{"compound": "B1 Ba2 F1 N2", "space_group": "Pnma, orthorhombic", "system": "nitrogen vacancy defect, 4c site at fractional coordinates (0.31, 0.25, 0.74), growth optimized for forming this defect", "method": "r²SCAN with HSE06 band edges", "formation energy with the Fermi level at midgap [eV]": 0.10}
{"compound": "B2 O6 Ti1 Zn1", "space_group": "P21/c, monoclinic", "system": "boron vacancy defect, at the allowed chemical potentials that minimize its formation energy", "method": "r²SCAN with HSE06 band edges", "charge-state -3 formation energy (E_F at the VB maximum) [eV]": 9.74}
{"compound": "24R-SiC", "method": "r²SCAN with HSE06 band edges", "p-type doping limit above the VBM [eV]": -0.64, "n-type doping limit (E_CBM − E_F) [eV]": -1.85}
{"compound": "MgZnTeSe", "space_group": "R3m", "system": "Zn vacancy", "method": "r²SCAN+rVV10 with HSE06 band edges", "remark": "further charges may be stable", "unpaired electron number in the q = -1 state": 1, "unpaired electron number in the q = -2 state": 0.00}
{"compound": "Au1 Cu1 In2 S4", "space_group": "Fmm2, orthorhombic", "system": "copper-on-indium antisite, at the allowed chemical potentials that minimize its formation energy", "method": "r²SCAN with HSE06 band edges", "remark": "further charges may be stable", "formation energy with the Fermi level at midgap [eV]": 0.61}
{"compound": "A-type Dy2O3", "system": "iron at the dysprosium position", "method": "r²SCAN with HSE06 band edges", "unpaired electron count excluding 4f shells at charge -3": 2}
{"compound": "stannite-type Cu2HgSiTe4", "system": "phosphorus at the silicon position, at the allowed chemical potentials that minimize its formation energy", "method": "r²SCAN+rVV10 with HSE06 band edges", "charge-state +1 formation energy (E_F at the VB maximum) [eV]": 1.04, "charge-state 0 formation energy (E_F at the VB maximum) [eV]": 1.62, "charge-state -1 formation energy (E_F at the VB maximum) [eV]": 2.53}
{"compound": "Mg2 S8 Ti1 Y3", "space_group": "R-3m, rhombohedral", "system": "(0001) surface, a half layer of Ti termination above Mg", "method": "DFT (r2SCAN)", "specific surface energy [J/m^2]": 0.81}
{"compound": "AgTiO(AsO4)", "space_group": "C2/c", "system": "(110) surface, ending in O over AgOAs", "method": "DFT (r2SCAN)", "specific surface energy [J/m^2]": 0.69}
{"compound": "CaLu2O4", "space_group": "Pnma", "system": "(100) surface, ending in Ca over O, from the bulk band edges", "method": "DFT (r2SCAN)", "ionization potential (IP) [eV]": 4.43}
{"compound": "Ag1 Ca1 Sb1", "space_group": "P63mc, hexagonal", "system": "(10-10) surface, AgSb termination above 2 Ca", "method": "r²SCAN+rVV10", "change in distance of the outermost Ag atoms from the slab midplane on relaxation [angstrom]": -0.15, "change in distance of the outermost Sb atoms from the slab midplane on relaxation [angstrom]": 0.05}
{"compound": "monoclinic ZrO2", "space_group": "P21/c, monoclinic", "system": "magnesium–magnesium complex (Mg_Zr–Mg_Zr)", "method": "hybrid DFT (HSE06)", "remark": "shallow levels aren't counted", "most negative thermodynamically stable charge state [e]": -4}
{"compound": "rhombohedral BiI3", "space_group": "R-3, rhombohedral", "system": "europium at the bismuth position", "method": "r²SCAN+rVV10 with HSE06 band edges", "remark": "further charges may be stable", "unpaired electron number in the q = 0 state": 6, "unpaired electron number in the q = -1 state": 7}
{"compound": "2H-WSe2", "space_group": "P63/mmc, hexagonal", "system": "iridium at the tungsten position, at the allowed chemical potentials that minimize its formation energy", "method": "r²SCAN+rVV10 with HSE06 band edges", "remark": "further charges may be stable", "charge-state +3 formation energy (E_F at the VB maximum) [eV]": 2.44, "charge-state +2 formation energy (E_F at the VB maximum) [eV]": 2.01, "charge-state +1 formation energy (E_F at the VB maximum) [eV]": 1.97, "charge-state 0 formation energy (E_F at the VB maximum) [eV]": 2.65, "charge-state -1 formation energy (E_F at the VB maximum) [eV]": 3.53}
{"compound": "Li2MgBr4", "space_group": "Cmmm", "system": "(110) surface, ending in half a plane of Li over 2 Br, from the bulk band edges", "method": "hybrid DFT (HSE06)", "ionization potential (IP) [eV]": 6.89}
{"compound": "Ba4 Nb2 O9", "space_group": "P63/m, hexagonal", "system": "neutral niobium vacancy defect, niobium-rich environment", "method": "DFT (r2SCAN)", "E_form [eV]": 13.41}